DFT results

Crystal & Space group & System & Functional & Remark & Result \\
\hline
Ta3WCo8 & R3m & spins ferromagnetic & PBEsol & - & atomic volume 12.1 Å^3/atom \\
Ba$_2$NiAg$_3$Si$_2$ & P3m1 & - & HSE06 & - & electronic DOS in a window of about ±0.2 eV centered on the Fermi energy 0.318 states/eV per atom; Voigt–Reuss–Hill shear modulus 21.72 GPa; Hill-averaged Young's modulus 57.29 GPa; elastic modulus C$_{11}$ 106.5 GPa; elastic modulus C$_{12}$ 47.59 GPa; elastic modulus C$_{13}$ 21.09 GPa \\
Be2Zn5S7 & R3m & - & PBEsol+D4 & - & electron effective mass 0.24 m_e \\
ordered ScZr$_{0.5}$Ti$_{0.5}$Co$_2$ & P4/mmm & +3.6% (100) biaxial strain, out-of-plane dimension fixed & BEEF-vdW & - & total magnetic moment per atom 0.28 μB/atom \\
VF3 & C2/m & - & LDA & - & total magnetic moment per atom 0.50 μB/atom \\
LaAgAuGa$_2$ & P4/nmm & - & r²SCAN & - & formation energy per atom -0.57 eV atom⁻¹ \\
GaZnAu$_4$Ce & P4$_2$/mmc & - & r²SCAN & doubtful: it includes the strain energy of another functional's geometry & formation energy per atom -0.50 eV atom⁻¹ \\
LuPdAl & Pnma & uniaxial [001] strain of -3% & r²SCAN+SOC & - & electronic DOS in a window of about ±0.4 eV centered on the Fermi energy 0.430 states/eV per atom \\
Se2S & P1 & - & N12-SX & - & electron effective mass 0.51 m_e \\
YFeSn & P4/nmm & at the lattice parameters of YFeGe & MS0 & doubtful: the cells may be in different spin or electronic states, so their differences needn't come from the stated change & total magnetic moment per atom 0.84 μB/atom \\
MnFe$_5$Pd$_2$ & Pmmm & - & vdW-DF2 & - & electronic DOS in a window of about ±0.2 eV centered on the Fermi energy 0.909 states/eV per atom; near-E$_F$ spin polarization -61.95 %; maximum spin magnetic moment on a single atom 3.521 μ_B \\
Mg3NbAu4 & P4/mmm & +2% biaxial strain in the (001) plane & WC & - & theoretical band gap 0.00 eV \\